Pt₇Au₂ (P-31m, trigonal) was studied in r²SCAN+rVV10, where its mean density of states in a window of roughly ±0.2 eV centred on E_F equals 1.212 states/eV per atom.
Within r2SCAN meta-GGA, NiAs-type PtSb (P6₃/mmc, hexagonal) is found to have a mean density of states in a window of roughly ±0.2 eV centred on E_F of 0.442 states/eV per atom, an average band velocity magnitude at E_F of 7.727 10⁵ m/s, a shear modulus (VRH average) of 33.69 GPa, a VRH-averaged elastic modulus E of 93.46 GPa, an elastic stiffness c11 of 181.2 GPa and an elastic stiffness c12 of 119.6 GPa.
WPtCu (I4mm) was studied in r²SCAN+rVV10, where its mean density of states in a window of roughly ±0.2 eV centred on E_F equals 0.436 states/eV per atom and its average band velocity magnitude at E_F equals 4.959 10⁵ m/s.
CoPtSr₂Si₂ (P-4m2, tetragonal) was studied in DFT (PBEsol), where its mean density of states in a window of roughly ±0.2 eV centred on E_F equals 0.498 states/eV per atom.